Formula & System & Method & Remark & Core-level W 4f7/2 binding energy (from the Fermi level, calibrated to one measured line) [eV] & Core-level W 4f7/2 binding-energy shift (relative to the substrate's own line) [eV] \\
\hline
W(110) (clean surface) & surface W atom (bonded to 10 W, and to C of the adsorbate; level with the adsorbate-free surface's top heavy atom) beside intact adsorbed Ru(EtCp)2, coverage = 0.88/nm2 & PBEsol ΔSCF on r²SCAN+rVV10 geometries & its lab check passed, but had no case like this; partly dissociated, with a bond stretched by over 18% & 31.19 & -0.20 \\